Crystal & Symmetry & Functional & Result \\
\hline
LuO(NO$_{3}$) & Aem2 & r²SCAN + SOC & spin splitting of the valence band 2 meV; conduction-band spin splitting Δ$_{c}$ 0.00 meV \\
beta-HfNBr & R-3m & hybrid DFT (HSE06) & theoretical band gap E$_{g}$ 2.79 eV \\